gaseous La(SiH3)Cl2⁺ (doublet, cation of: dichloro(silyl)lanthanum) was studied in ωB97X-D3(BJ), where its distance between La and Si equals 3.700 Å, its distance from central La to ligand Cl equals 2.503 Å, its angle Cl-La-Cl equals 110 deg, its smallest chlorine–lanthanum–silicon angle equals 84 deg and its largest Cl–La–Si bond angle equals 89 deg.